a slab model of the orthorhombic Pca21 Hf0.5Zr0.5O2 (010) surface (free-standing, 6 cation layers) (polar axis along c, alternating Hf and Zr planes, 1 NH3 adsorbed per 27 Å² surface cell on each side) was studied in r2SCAN+rVV10 (remark: not checked against measurements), where its surface formation energy (mean of both faces, relative to the crystal and free NH3 at 0 K) equals 1.18 J/m^2, its ΔE vs. bulk m-phase (P21/c) and free NH3 at 0 K equals 363.8 meV per cation, its relative energy of the parent bulk polymorph, referenced to bulk monoclinic P21/c equals 38.7 meV per cation and its energy of adsorption on the initially bare film, per NH3 (negative when energetically favoured) equals -1.699 eV.
Within r2SCAN+rVV10, a free-standing (001) slab of monoclinic (P21/c) HfO2 with 6 cation layers (each face with 2 extra O in peroxide form per 26 Å² surface cell) (remark: not checked against measurements) is found to have a surface formation energy (mean of both faces, relative to the crystal and free O2 at 0 K) of 2.31 J/m^2, a ΔE vs. bulk m-phase (P21/c) and free O2 at 0 K of 632.1 meV per cation, an oxygen adsorption energy E_ads per adatom in the peroxo configuration, with respect to the clean film and O2 (exothermic if negative) of 0.223 eV, an absolute difference in E_vac between the top and bottom surfaces of 0.00 eV and a Δ(E_vac − E_VBM) relative to the bare film (bulk VBM, mean of the two faces) of 1.12 eV.
a slab model of the orthorhombic Pca21 ZrO2 (111) surface (free-standing, 5 cation layers) (spontaneous polarization along c, positive termination takes up 1 NH2⁻ and negative termination 1 H⁺, both per 46 Å²) was studied in r2SCAN+rVV10 (remark: not checked against measurements), where its surface formation energy (mean of both faces, relative to the crystal and free NH3 at 0 K) equals 1.25 J/m^2, its ΔE vs. bulk m-phase (P21/c) and free NH3 at 0 K equals 391.3 meV per cation, its relative energy of the parent bulk polymorph, referenced to bulk monoclinic P21/c equals 34.8 meV per cation and its formation energy per pair of surface charges from the clean film and NH3 (negative when energetically favoured) equals -1.945 eV.